Calculated properties

[r2SCAN+rVV10] Si(110), with one H on each top Si atom, after adsorbing 4.8 HCl per nm², 1.25 nm² cell (remark: a rebuilt layer, which a real surface needn't reach; from a provisional projection): average Cl–Si ICOHP of added Cl bonded to 1 Si = -7.16 eV, mean ICOBI per Cl–Si bond, added Cl with 1 Si neighbors = 0.89
[LAK on r2SCAN geometries] amorphous In-Ga-Zn-O (In:Ga:Zn = 4:2:3), O atom (bonded to 3 In; to 3 In and 1 Zn without the defect; 2.50 Å from the defect) at an O vacancy holding two H (charge +2; as one H on metal and a hydroxyl; the missing O was bonded to 1 In, 1 Ga and 2 Zn; nearest metals Ga at 1.8 Å, Zn at 2.1 Å, In at 2.5 Å, Zn at 2.9 Å and Zn at 3.5 Å) (remark: such values missed their lab check; a learned potential made the glass): ¹⁷O QCC (C_Q) = 4.00 MHz
[r2SCAN+rVV10] otherwise H-covered 4H-SiC(000-1), reaction H(g) + NH2* → NH* + H2(g) (abstraction by a radical) at a surface C atom, a neighbouring C bears H, 0.98 nm² cell (remark: this method missed its lab check on barriers; no saddle was found): activation barrier (from the start of the path) = 0.00 eV, overall energy barrier including desorption (largest rise from any state to a subsequent one) = 0.07 eV
[ωB97M-V//ωB97X-D3(BJ)] reaction BHFCl⁺(g) → BHF(g) + Cl⁺(g) (remark: not checked against measurements): reaction energy for dissociation at 0 K = 6.45 eV
[rev-vdW-DF2] Me-amd* + SiH3* formation from SiH3N(C(CH3)(NCH3))(CH3)* on (111)-oriented, Si-terminated NiSi2, Me-amd: N,N'-dimethylacetamidinate (remark: not checked against measurements): energy change of the surface reaction, each species adsorbed on its own = -0.78 eV
[B2GP-PLYP-D3(BJ)//ωB97X-D3(BJ)] Rh + N2 dissociation channel of the isolated Rh(N2) molecule (remark: not checked against measurements; a ground state's spin is unsure; an atom's spin-orbit lowering may be too small): bond dissociation energy at 0 K = 0.99 eV
[r2SCAN + SOC] C4RuSc3 in No. 12, relaxed using the r2SCAN functional, b the shortest axis and a the longest: ⟨v_F⟩ = 4.15 ×10⁵ m/s
[rev-vdW-DF2//r2SCAN+rVV10] clean (110) surface of tungsten, reaction HfCp(NMe2)3 → C11H22HfN3* + H* (by C-H scission; HfCp(NMe2)3 = (cyclopentadienyl)tris(dimethylamido)hafnium) at a full inhibitor layer of butanal (bound by butanal → C4H7O* + ½ H2; 4.0 per nm²), slab cell with a surface area of 1.48 nm² (remark: not checked against measurements): apparent barrier (transition state vs. separated reactants) = 1.55 eV, transition-state energy relative to the adsorbed state = 2.11 eV, ΔE_TS, inhibited minus uninhibited surface, each at its best site = 4.22 eV